DFT results

BaFe₂Nb₄O₁₄ (space group P-1) by r2SCAN+U → computed least direct gap 2.99 eV
MgFe₆Ge₆ (space group P6/mmm) by r²SCAN → shear modulus 74.4 GPa, Young's modulus 187 GPa, Poisson ratio 0.25, density 7.34 g/cm³, hydrostatic bulk modulus 126 GPa, universal anisotropy index 0.46 [experimental value: density 7.3 g/cm³]
NaPb₂GaBr₆ (space group R3) by HSE → computed least direct gap 3.41 eV, computed band gap with spin-orbit coupling 2.18 eV, computed least direct gap with spin-orbit coupling 2.37 eV
CoNi14Cu (space group Amm2) by r²SCAN → magnetisation 0.81 T, spin polarisation at Fermi level -75 %
Zr4AuC2Bi (space group P-6m2) by r²SCAN → unscreened plasma energy of free electrons 3.68 eV, least unscreened plasma energy over polarisations 2.59 eV, lowest plasmon 15.48 eV, plasmonic quality −ε1/ε2 at 633 nm 0.01, sunlight absorbed by an opaque piece 43 %, daylight through a 10 nm film 31 %
Sc₂InAl₂ (space group Cmmm) by r²SCAN → states at the Fermi level 0.55 per eV per atom
La₃Al₂ (space group P4/mbm) by r²SCAN → formation energy -0.31 eV per atom
Li₂Pb₃PuS₆ (space group C2/m) by HSE → computed band gap 1.20 eV
Ba2MgAg3In4 (space group P-4m2) by r²SCAN → states at the Fermi level 0.61 per eV per atom
Mg₃NiIr₂In₃ (space group P-62m) by r²SCAN → volume 17.3 Å³ per atom
fcc Gd by r²SCAN → interband ε2 (3 eV) 11, interband ε2 (5 eV) 4.0
LiCdAsS4 (space group I-4) by r2SCAN+rVV10 shifted to the HSE06 gap → refractive index at long wavelengths 2.20, electronic permittivity 4.83, refractive index at 589 nm 2.30, birefringence at long wavelengths 0.099, birefringence at 589 nm 0.105, Abbe number 16